Relaxed structures from a DFT study of a neutral Sb atom on N's site in clean GaN(000-1)-2×2 with Ga adatoms

They can include metastable forms and reference structures, such as a clean host or a free molecule. Learned potentials proposed many of the starting structures, and made any amorphous part.

A slab (Ga63H18N62Sb), relaxed in r2SCAN+rVV10 with the first 45 atoms held:
144
Lattice="11.0051 0 0 -5.5026 9.5307 0 0 0 27.5" pbc="T T F"
H 3.243 0.852 6
H 8.646 2.382 6
H -0.883 3.12 6
H -2.26 4.028 6
H 3.143 5.559 6
H 4.619 6.297 6
H 3.243 7.205 6
H -2.359 8.736 6
H -0.883 9.474 6
N 3.668 0 6.337
N -1.834 3.177 6.337
N 3.668 6.354 6.337
H 9.171 0 6.707
H 0.917 1.588 6.707
H 6.42 1.588 6.707
H 3.668 3.177 6.707
H 0.917 4.765 6.707
H 6.42 4.765 6.707
H -1.834 6.354 6.707
H -4.585 7.942 6.707
H 0.917 7.942 6.707
Ga 3.668 0 8.277
Ga 9.171 0 8.277
Ga 0.917 1.588 8.277
Ga 6.42 1.588 8.277
Ga -1.834 3.177 8.277
Ga 3.668 3.177 8.277
Ga 0.917 4.765 8.277
Ga 6.42 4.765 8.277
Ga -1.834 6.354 8.277
Ga 3.668 6.354 8.277
Ga -4.585 7.942 8.277
Ga 0.917 7.942 8.277
N 1.834 0 8.915
N 7.337 0 8.915
N -0.917 1.588 8.915
N 4.586 1.588 8.915
N 1.834 3.177 8.915
N 7.337 3.177 8.915
N -0.917 4.765 8.915
N 4.585 4.765 8.915
N -3.668 6.354 8.915
N 1.834 6.354 8.915
N -0.917 7.942 8.915
N 4.585 7.942 8.915
Ga 1.806 3.186 10.839
Ga 1.854 9.512 10.843
Ga -0.913 1.589 10.868
Ga 4.582 1.59 10.904
Ga 7.36 3.195 10.854
Ga -0.918 4.763 10.868
Ga 4.59 4.797 10.851
Ga 7.336 6.349 10.855
Ga 1.835 6.357 10.868
Ga -0.912 7.918 10.854
Ga 4.584 7.939 10.868
Ga -3.691 9.522 10.854
N 9.186 0.002 11.521
N 0.924 1.586 11.511
N 6.468 1.589 11.479
N -1.819 3.173 11.526
N 3.642 3.226 11.458
N 0.912 4.78 11.522
N 6.417 4.758 11.511
N -1.842 6.343 11.521
N 3.659 6.365 11.527
N 0.914 7.946 11.513
N 6.415 7.928 11.521
N -1.858 9.489 11.486
Ga 6.803 1.59 13.394
Ga 3.484 3.495 13.372
Ga -2.027 9.199 13.4
Ga 0.938 1.585 13.463
Ga -1.746 3.183 13.485
Ga 6.411 4.745 13.463
Ga 0.874 4.828 13.483
Ga -1.864 6.274 13.48
Ga 3.635 6.422 13.488
Ga 6.37 7.869 13.48
Ga 0.911 7.952 13.466
Ga 3.752 9.516 13.481
N -0.877 1.582 14.143
N 1.726 3.233 14.131
N 7.452 3.241 14.136
N -0.912 4.762 14.124
N 4.59 4.886 14.132
N 7.322 6.316 14.141
N 1.816 6.383 14.15
N -0.912 7.812 14.137
N 4.586 7.937 14.124
N -3.783 9.462 14.136
N 1.943 9.462 14.135
Sb 4.584 1.593 14.308
Ga -0.871 1.572 16.116
Ga 1.809 3.164 16.107
Ga 7.357 3.193 16.106
Ga -0.899 4.754 16.063
Ga 4.608 4.78 16.108
Ga 7.326 6.305 16.115
Ga 1.823 6.371 16.132
Ga -0.892 7.909 16.109
Ga 4.586 7.92 16.063
Ga -3.694 9.52 16.107
Ga 1.849 9.491 16.108
N -1.807 3.162 16.685
N 3.622 3.255 16.746
N 0.918 4.767 16.697
N -1.835 6.327 16.687
N 3.666 6.354 16.697
N 6.418 7.91 16.686
N 3.69 9.517 16.686
Ga 4.592 1.572 16.816
N 6.545 1.577 16.768
N -1.889 9.415 16.77
N 0.941 1.57 16.891
N 6.423 4.735 16.891
N 0.912 7.95 16.902
Ga -1.747 3.264 18.612
Ga -1.763 6.222 18.614
Ga 6.3 7.909 18.613
Ga 3.746 9.402 18.612
Ga 6.451 1.572 18.703
Ga 3.645 3.215 18.728
Ga 0.85 4.751 18.652
Ga 3.713 6.405 18.652
Ga -1.837 9.494 18.704
N 4.588 1.583 18.875
Ga 0.948 1.593 19.035
Ga 6.4 4.741 19.035
Ga 0.941 7.899 19.049
N -0.895 4.747 19.289
N 4.589 7.913 19.289
N 10.003 1.564 19.364
N 1.876 3.27 19.444
N 4.483 4.775 19.443
N 1.899 6.241 19.382
N -3.606 6.415 19.364
N 7.435 0.078 19.459
N 7.443 3.063 19.455
N -1.035 7.895 19.46
N -3.624 9.38 19.457
Ga 8.365 1.57 20.396
Ga -2.792 7.836 20.4
Ga 2.702 4.848 20.649
